{"compound": "AgMnTiS4", "space_group": "Imma", "system": "Cu substituting for Ag, 1 in 4", "method": "vdW-DF2", "remark": "doubtful: it includes the strain energy of another functional's geometry", "substitution energy [eV]": -0.41}
{"compound": "tetragonal Mo2Si", "space_group": "I4/mcm, tetragonal", "system": "tantalum on the molybdenum site, substitution level 1/16", "method": "BEEF-vdW", "substitution energy [eV]": -0.40}